{"formula": "K2 Mn2 Nb4 O13", "sg": "C2/m", "xc": "r²SCAN", "magnetic moment per atom [μB per atom]": 0.00}